DFT results

c-[C(CH₂CH₃)CCHCHCH]* + O* → c-[C(CHCH₃)CCHCHCH]* + OH* on Ru(101̄5) / RPBE//rev-vdW-DF2 / activation barrier from the separately adsorbed reactants 1.36 eV
fluorine-assisted abstraction SiH₄* + F* → SiH₃* + HF* on Mo(110) precovered with 10.7 F per nm², surface cell area 1.12 nm² / optB88-vdW//rev-vdW-DF2 (remark: the same calculation in rev-vdW-DF2 missed its lab check on clean surfaces' barriers; the layer rearranges into a higher form than its reference, and a lower one may exist; an adsorbed state may be short-lived; it may split as it lands; the layer has a lower arrangement that the search missed; the barrier may be too high, as the path starts above the reactants' lowest state; only an estimate, as no saddle converged) / activation barrier from the separately adsorbed reactants 1.62 eV